Crystal & Symmetry & Case & experimental value & Theory & Remark & Ionization potential (IP) [eV] \\
\hline
γ-indium monoselenide & - & two-dimensional crystal, 2L & - & r²SCAN+D3(BJ) & - & 5.91 \\
rhombohedral B2NP(11-20) & R3m & film 5.8 angstroms in thickness & - & vdW-DF & - & 5.51 \\
cubic AlAs (aluminum arsenide) & Pa-3 & (001) surface plane, film 3.5 angstroms in thickness & AlAs (F-43m): ionisation energy = 6 eV & DFT-LDA & - & 5.81 \\
InSb (indium antimonide) & - & (110) surface plane, film 13.8 angstroms in thickness & ionisation energy = 4.77 eV (single crystal, (110) face, photoelectric threshold) & LAK & - & 4.70 \\
trigonal SnSiGe2(11-20) & P3m1 & H-passivated thin film, t = 6.1 Å & - & DFT-LDA & - & 5.14 \\
orthorhombic Ge2N2O(010) & Cmc21 & film 11.6 angstroms in thickness & - & PBE0@PBE & - & 7.88 \\
monoclinic SnGe(010) & P21/m & H-passivated thin film, t = 4.4 Å & - & DFT (PBE) & - & 4.92 \\
monoclinic Ga2Al3P5(010) & Cm & film 7.7 angstroms in thickness & - & HSE06@PBE & - & 6.09 \\
rhombohedral Al5P3As2(11-20) & R3m & film 4.0 angstroms in thickness & - & PBE+D3(BJ) & - & 5.86 \\
hexagonal InS (indium monosulfide) & P63/mmc & two-dimensional crystal, 1 layer thick & - & RPBE+D3(BJ) & - & 6.46 \\
galena (lead sulfide) & Fm-3m & (001) surface plane, film 12.0 angstroms in thickness & PbS (Fm-3m): ionisation energy = 5 eV (photoemission threshold) & DFT (PBE) & - & 4.49 \\
trigonal Ga2TeSe & P-3m1 & two-dimensional crystal, 2L & - & DFT-LDA & doubtful & 5.57 \\
trigonal BaMg2Sb2(10-11) & P-3m1 & film 11.2 angstroms in thickness & - & DFT-LDA & - & 4.62 \\
rock-salt RbCl & Fm-3m & (001) surface, 16.7 Å film & - & DFT (PBE) & - & 6.01 \\
BN (boron nitride) & - & two-dimensional crystal & - & DFT (PBEsol) & - & 5.89 \\
tetragonal Sr2ZrTiO6(100) & I4/m & film 5.6 angstroms in thickness & - & LDA+U & - & 5.34 \\